First-principles data

We ran r²SCAN+rVV10 on Ag(111) on K-ended KMgF3(001) (cubic perovskite structure) (remark: this method failed a lab check: a work of adhesion's change between two substrates) and found that its work of separation is 0.310 J/m², its work of adhesion (at most twice the metal's surface energy) is 0.314 J/m² and its contact angle is 138 degrees.

When CsH (111) on a MoSe2 (0001) substrate is calculated with r²SCAN+rVV10, the work of separation is 0.224 J/m², the shortest distance across is 3.73 Å and the interface dipole is -2.25 eV.

When copper in nickel at 600 K is calculated with r2SCAN meta-GGA, the free energy of segregation to grain boundaries is -0.135 eV, the segregation energy at the deepest site is -0.176 eV and the volume added per dissolved atom is 0.826 Å³.

We ran r²SCAN+rVV10 on Ti (0001) on a BeSiN2 (010) substrate, fit 4 and found that its shortest distance across is 2.15 Å and its interface dipole is 0.867 eV.

We ran r²SCAN+rVV10 on Bi2O2Te (112) on a SnO2 (101) substrate and found that its work of separation is 0.715 J/m², its shortest distance across is 2.33 Å and its interface dipole is -1.26 eV.

We ran r²SCAN+rVV10 with HSE06 band edges on CaO (100) grown on ScAlN2 (010) [wurtzite (10-10)] and found that its valence offset (film less substrate) is -1.39 eV and its conduction offset (film less substrate) is -0.292 eV.

We ran r²SCAN+rVV10 with HSE06 band edges on AlF3 (01-12) grown on SnO2 (100) and found that its valence offset (film less substrate) is -2.33 eV and its conduction offset (film less substrate) is 5.57 eV.

We ran r²SCAN+rVV10 with HSE06 band edges on Pm-3m Ni3Ge(110) on Pm-3m CsPbF3(110) (remark: this method failed a lab check: a barrier's change between two metals on one substrate) and found that its electron barrier is 1.17 eV and its hole barrier is 1.59 eV.

When TiSi2 (001) [Cmcm] on an InGaZnO4 (11-20) substrate is calculated with r²SCAN+rVV10, the shortest distance across is 1.71 Å and the interface dipole is 0.561 eV.

When Ca2Nb2O7 (110) grown on CuGaS2 (110) is calculated with r²SCAN+rVV10 with HSE06 band edges, the valence offset (film less substrate) is -1.27 eV and the conduction offset (film less substrate) is -0.523 eV.

When trigonal GeO2 (10-10) grown on Al4C3 (0001) is calculated with r²SCAN+rVV10 with HSE06 band edges, the valence offset (film less substrate) is -3.52 eV and the conduction offset (film less substrate) is -0.227 eV.

When MoP (10-10) on a Ca3SiO (001) substrate is calculated with r²SCAN+rVV10, the shortest distance across is 2.78 Å and the interface dipole is 3.13 eV.

We ran r²SCAN+rVV10 on NbPd3 (001) on a Cu3NbSe4 (110) substrate, fit 2 (remark: this method failed a lab check: work of separation) and found that its work of separation is 2.15 J/m².

When Ba2PbO4 (001) grown on BaSnO3 (110), fit 2 is calculated with r²SCAN+rVV10 with HSE06 band edges, the valence offset (film less substrate) is 1.51 eV and the conduction offset (film less substrate) is 1.33 eV.

We ran r²SCAN+rVV10 on Pt3Ge (211) on a hexagonal NbN (10-10) substrate and found that its work of separation is 2.21 J/m², its shortest distance across is 1.94 Å and its contact potential is -0.327 eV.

When P-3m1 TiSe2(0001) on R-3m RbNdO2(0001) is calculated with r²SCAN+rVV10 (remark: this method failed a lab check: work of separation), the work of separation is 0.491 J/m².